Calculated properties

At the r²SCAN level, the (100) surface of InGaPSb (Pmm2) (6.3 Å film) shows a mean distance to the closest neighbouring atom of 2.516 Å, a film thickness t from the outermost nuclear positions of 5.043 Å and a shortest nearest-neighbor distance of 2.352 Å.
At the r2SCAN+rVV10 level, a neutral Sc vacancy (site 3 of 3) in Sc2GeO5 (C2/c) (48 atoms per supercell) shows a net magnetic moment of the simulation cell (spin only) of 3 Bohr magnetons and a highest spin moment of any atom of 0.766 Bohr magnetons.
At the HSE level, a (110)-oriented Sc4PtIn3 surface (P4/mmm) (6.8 Å thick film) (remark: doubtful: it includes the strain energy of another functional's geometry) shows a surface energy γ of 1.1 J m-2.
At the PET-OMat-S (machine-learned potential) level, a neutral Se vacancy (site 7 of 7) in Zn8SSe7 (P3m1) (48-atom host supercell, chemical potentials taken from the elemental phases) shows an E_f of 3.4 eV.
At the GGA-PBEsol level, EuAgSeF (P4/nmm) shows a total magnetic moment per atom of 1.7 μB/atom.
According to HSE, a (11-20)-oriented Sc2Au4ZnGa surface (R-3m) (11.5 Å thick film) (remark: doubtful: it includes the strain energy of another functional's geometry) has a surface energy γ of 1.0 J m-2.
At the MACE-MPA-0 (machine-learned potential) level, GaAl3P3Sb (R3m) shows a bulk modulus K of 82 GPa.
According to BLYP, Li2MgCoF6 (R3) has a highest spin moment of any atom of 2.682 Bohr magnetons.
According to HSE, ZrPtGe (Pnma) has a calculated bandgap of 0.0 eV.
According to r²SCAN, a (100)-oriented Ca6AgGa5 surface (Cmmm) (7.7 Å thick film) (remark: doubtful: the cells may differ in a second way, such as a distortion that only some of them made, so their differences needn't come from the stated change) has a vacuum work function of 3.4 eV.
At the BEEF-vdW level, Ir3CuAl4 (P4/mmm) (remark: doubtful: it includes the strain energy of another functional's geometry) shows a formation enthalpy of -0.8 eV/atom.
According to LDA, the neutral Sn self-interstitial in TiSn3S8 (R-3m) (24-atom host supercell, chemical potentials taken from the elemental phases) (remark: doubtful: it includes the strain energy of another functional's geometry) has an E_f of -1.2 eV.